[DFT-r2SCAN] BaTaO3 [Pm-3m, no. 221]: reflectivity difference ΔR between polarisations at λ = 633 nm = 0 points, redness minus yellowness (a* − b*) = -45
[r2SCAN, from the optical spectrum] ZnHf2Se4 [Fd-3m, no. 227]: Drude plasma energy ħω_p = 3.06 eV
[phonons at Γ and the response to a field (r2SCAN)] LiTlTe2 [I-42d, no. 122], temperature: 600, bands: hse06, carriers: holes, doping: 19: relative permittivity εr (static, AMSET input) = 13.8, ħω_po = 13 meV
[r2SCAN with the gap of HSE06, with independent particles] Ge2As2S7 [Fdd2, no. 43]: optical constant k of the film at 193 nm = 1.20, Re(ñ) of the film at 193 nm = 2.30